Computed values

Compound  Case  Theory  Remark  Lowest segregation energy relative to the same kind of site in bulk CuAl2 (negative if bound) [eV]
substitutional Si on Cu sites at the θ-CuAl2 (112)[1-10] symmetric tilt boundary  1.21 solute atoms per nm²  DFT-r2SCAN  not checked against measurements; may include another fault beside the boundary; a lower structure may exist; the solute's site lies off the boundary plane  0.20